Calculated properties

Ca2Ni3Ge in P63/mmc; r2SCAN; CIELAB lightness L* 77; a* coordinate in CIELAB color space 6; b* (CIELAB color) 3; chroma (C*_ab) 6
Tl3AcPu2Se6 in #12; r2SCAN+rVV10; energy above hull (E_hull) 15 meV/atom; cohesive energy of the solid 4.35 eV/atom; theoretical density 8.00 g/cm^3; ΔE_f with SOC -1.418 eV/atom
Au4InSnSb2 in #139; r2SCAN; Fermi-level DOS including spin-orbit effects 0.39 per eV per atom
Am2O2Se in #164; r2SCAN; mean ε2 over 800–2500 nm (interband only, no Drude term) 8.2